Computed values

a-In-Zn-O (cation ratio In:Zn = 2:1), In atom (neighbours O at 2.08, 2.10, 2.11, 2.14 and 2.63 Å; H at 1.98 Å; nearest metal In at 3.31 Å; 1.98 Å from the defect) at an O vacancy holding two H (charge +2; as one H on metal and a hydroxyl; the missing O was bonded to 3 In and 1 Zn; nearest metals In at 2.1 Å, In at 2.1 Å, In at 2.6 Å, Zn at 2.9 Å and In at 3.2 Å) by LAK ΔSCF on r2SCAN geometries (remark: not checked against measurements; a learned potential made the glass; without the cell's charged background, about 0.2 eV higher per unit of positive charge) => core-level In 3d binding-energy shift (relative to its element's mean in the defect-free film) -0.20 eV
Si(001)-(2×1) surface terminated with hydrogen except at the reaction site, band of the Si-H stretch of SiH bonded to Ge and two Si (one mode per cell) at the reacting site after the step Ge2H6(g) → Ge2H5* + H* (at the two atoms of one dimer (bare Si and bare Ge)), cell covering 2.4 square nanometres by GGA-PBEsol (remark: the product may have lower forms) => mean length of the stretching bonds 1.507 Å
single-layer MoS2 nanosheet, one impact of a neutral 50 eV Ar atom, 75° off-normal incidence, aimed along a line 1.18 Å from one top-layer S atom and 0.63 Å from another, substrate temperature 0 K, depths relative to the highest substrate atom, negative above it by r2SCAN molecular dynamics (remark: one trajectory, not a mean) => gain in potential energy (at 122 fs) 3.19 eV, gain in potential energy (at 165.6 fs) 1.52 eV, gain in potential energy (at 205.8 fs) 2.73 eV
subsurface interstitial F under the ferromagnetic Ni(111) surface, F adlayer at 10.5 at./nm² (5 at./cell), most weakly held atom buried at its energetically preferred site no more than 2.15 Å down, rest of the layer still on the surface by RPBE on rescaled rev-vdW-DF2 geometries (remark: the same calculation in rev-vdW-DF2 missed its lab check on pure metals) => energy relative to F on the surface 3.14 eV
ordered Hf0.5Zr0.5O2 (space group No. 7), complex of a Sr-on-Hf substitution and a W-on-Hf substitution, polar orthorhombic phase, Hf and Zr in alternate (001) planes, charge +1, spin 1/2, about C1 symmetry, nucleus: O with 1 O at 2.08 Å, 2 Zr at 2.20 to 2.33 Å and 2 Hf at 2.21 to 2.24 Å, 2.08 Å from the atom with the most spin by r2SCAN on HSE06 geometries (remark: this charge is never the stable one; in a test radical the isotropic part was over 25% off the all-electron value) => isotropic ¹⁷O hyperfine coupling a -86.3 MHz, axial ¹⁷O hyperfine coupling b (A∥ = a + 2b) -58.1 MHz
α-cristobalite SiO2(101) with a single-silanol density of 4.9 × 10^14 cm⁻², etch step (*O)2(*S)SiF + HF(g) + NH3(g) → (*O)(*S)SiF2 + *OH + NH3(g) (HF breaking the Si-O back bond, with NH3 as the proton's relay; S in place of one of the site's O neighbours), simulation cell with a 1.63 nm² cross-section parallel to the surface by ωB97M-V//r2SCAN+rVV10 with a CCSD(T) cluster correction (remark: r2SCAN+rVV10 missed its lab check on barriers; a higher saddle may lie on the way; the product is barely a minimum; the saddle covers only a later part of the step; the saddle covers only part of the step) => reverse barrier (from the adsorbed products) 0.04 eV
TaN (space group No. 189), vacancy-mediated migration of Ag, Ta-site species + V_Ta pair, chemical-potential range cut off by elemental precipitation or spontaneous vacancies, stability against other compounds not imposed by RPBE on r2SCAN geometries (remark: the same calculation in r2SCAN missed its lab check; may not be converged with the cell's size; diffusion in real samples may be far faster) => activation energy of diffusion with equilibrium vacancies (Ta-rich) 6.07 eV, activation energy of diffusion with equilibrium vacancies (N-rich) 4.10 eV
amorphous Ga-Zn oxide (Ga:Zn = 2:1), O atom (bonded to 3 Ga; 2.25 Å from the defect) at an O vacancy (charge +2; the missing O was bonded to 2 Ga and 1 Zn; nearest metals Ga at 2.3 Å, Ga at 2.5 Å, Ga at 2.6 Å, Zn at 3.1 Å and Ga at 3.4 Å) by LAK on r2SCAN geometries (remark: such values missed their lab check; a learned potential made the glass) => quadrupole coupling C_Q of ¹⁷O 6.33 MHz
a-In–Ga–Zn–O with cation ratio In:Ga:Zn = 1:3:6, O atom (bonded to 2 Ga and 1 Zn; 2.84 Å from the defect) at an O vacancy (charge +2; the missing O was bonded to 1 Ga and 3 Zn; nearest metals Zn at 2.2 Å, Ga at 2.3 Å, Zn at 2.5 Å, Zn at 2.6 Å and Ga at 3.1 Å) by r²SCAN (remark: such values missed their lab check; a learned potential made the glass; includes a lasting rearrangement of the glass) => quadrupole coupling C_Q of ¹⁷O 4.21 MHz, field-gradient asymmetry η 0.15
alpha-Al2O3, complex of a F-on-O substitution and a missing O atom, total spin moment of 1 μB in the 0 charge state and 0 μB in the -1 charge state by HSE06 + one-dimensional multiphonon theory (remark: such values missed their lab check badly, and real capture can be far faster) => direct multiphonon capture cross-section at 300 K (electron capture at charge 0) 1.3e-15 cm², direct multiphonon capture cross-section at 150 K (electron capture at charge 0) 1.9e-15 cm², direct multiphonon capture cross-section at 450 K (electron capture at charge 0) 9.7e-16 cm², direct multiphonon capture coefficient at 300 K (electron capture at charge 0) 2.4e-08 cm³/s, activation energy of the capture cross-section near 300 K (electron capture at charge 0) -0.02 eV
a-In-Zn-O (cation ratio In:Zn = 1:5), O atom (bonded to 2 In and 2 Zn; 3.66 Å from the defect) at interstitial H (charge +1; as a hydroxyl; nearest metals Zn at 2.3 Å, Zn at 2.4 Å, Zn at 2.8 Å, Zn at 2.8 Å and Zn at 2.8 Å) by HSE06 on r2SCAN geometries (remark: such values missed their lab check; a learned potential made the glass) => quadrupole coupling C_Q of ¹⁷O -1.98 MHz
AlSb (space group F-43m), Ti on Al's site, charge -1, 2 unpaired electrons, no free-carrier scattering, 1e20 defects/cm³ by PBEsol (partly with r2SCAN force constants) + T-matrix and Boltzmann transport (remark: the same calculation in r2SCAN missed its lab check on dopants that give free carriers; the defect's scattering is probably a little low; leaves out scattering by the defect's spin or reorientation) => mean phonon-defect scattering rate from the force-constant change alone (0.5 THz) 0.15 ns⁻¹, mean phonon-defect scattering rate from the force-constant change alone (1 THz) 4.7 ns⁻¹, mean phonon-defect scattering rate from the force-constant change alone (1.5 THz) 88 ns⁻¹, mean phonon-defect scattering rate from the force-constant change alone (2 THz) 56 ns⁻¹, mean phonon-defect scattering rate from the force-constant change alone (3 THz) 12 ns⁻¹